Calculations on monoclinic K₄HClBr₂ (P2/m) with hybrid DFT (HSE06) yield a computed smallest valence-to-conduction band gap at the same k-point of 5.013 eV.
With DFT (PBEsol), we obtain for tetragonal Ga₂ZnTi (P4/mmm) an in-plane ρλ product of 14.10 10⁻¹⁶ Ω m² and a c-axis resistivity scaling figure of merit (ρ_0λ) of 13.47 10⁻¹⁶ Ω m².
With PBEsol+U+SOC, we obtain for rhombohedral RbGdS₂ (R-3m) a magnetization M of 1.7 Bohr magnetons per atom.
With DFT (r2SCAN), we obtain for Sc3In2Al (P4/mmm) a length of lattice vector a of 3.161 angstrom, a unit-cell edge length c of 12.77 angstrom, a crystallographic density D_x of 5.097 g/cm³, a mean NN distance of 3.051 angstrom and an avg. distance from Al to its 12 NNs of 3.037 angstrom.
With hybrid DFT (HSE06), we obtain for orthorhombic Al₄Co₄TiTa (Cmmm) a mean atomic volume of 14 Å³ per atom.
With r2SCAN-L, we obtain for tetragonal Ni₂LaB₂C (I4/mmm) an electronic DOS in a window of about ±0.2 eV centered on the Fermi energy of 0.383 states/eV per atom.
Calculations on rhombohedral Al₂In₃AsSb₄ (R3m) (P = 0.5 GPa) with DFT (r2SCAN) (remark: without LO-TO splitting) yield a highest optical phonon frequency at Γ of 352 cm^-1.
With r2SCAN+rVV10, we obtain for hexagonal PbCdSSe (P-6m2) (at the lattice parameters of MgPbSSe) a lowest Γ-point phonon frequency excluding acoustic modes (imaginary reported as negative) of 36.62 cm^-1.
Calculations on tetragonal Hg₄Cu₃Au (P4/mmm) with DFT (r2SCAN) yield a crystallographic density D_x of 14.42 g/cm³, a mean NN distance of 2.801 angstrom, a length of lattice vector a of 4.328 angstrom, a unit-cell edge length c of 7.316 angstrom and an avg. NN distance at the Hg site (12 neighbors) of 2.910 angstrom.
With mBEEF, we obtain for tetragonal CuRuLaB₂ (I-4m2) a mean atomic volume of 14 Å³ per atom.
Calculations on stannite Cu2MnSnSe4 (I-42m) (+1% biaxial strain in the (001) plane) with hybrid DFT (HSE06) yield a largest single-site spin moment (m_max) of 4.559 Bohr magnetons, a strain energy per atom of 0.962 meV/atom and a mean in-plane stress (negative in compression) of 0.632 GPa.
With DFT (r2SCAN), we obtain for rhombohedral PtY₂Te (R3m) a crystallographic density D_x of 7.586 g/cm³, a mean NN distance of 2.932 angstrom, a length of lattice vector a of 4.191 angstrom, a unit-cell edge length c of 21.61 angstrom and an avg. NN distance at the Pt site (6 neighbors) of 2.842 angstrom.
With hybrid DFT (HSE06), we obtain for monoclinic NbInO₄ (C2/m) a computed E_g of 5.1 eV.
With DFT (PBEsol), we obtain for orthorhombic AlIn₄PAs₄ (Imm2) (P = 4.5 GPa) a lowest Γ-point phonon frequency excluding acoustic modes (imaginary reported as negative) of 36.29 cm^-1.
Calculations on cubic AlNiCoTi (F-43m) with OFR2 yield an enthalpy of formation of -0.6 eV per atom.
With MACE-MPA-0 (machine-learned potential), we obtain for tetragonal AgBO₂ (I-42d) a shear modulus (VRH average) of 75.42 GPa, a VRH Young's modulus of 198.2 GPa, an elastic constant C11 of 298.2 GPa, an elastic constant C12 of 119.8 GPa, an elastic constant C13 of 135.3 GPa and an elastic constant C33 of 228.9 GPa.